## Ru2RhNi2Al5 intermetallic (No. 99), (110)-oriented surface, d_slab = 6.3 Å
DFT (PBEsol) results
WF: 4.82 eV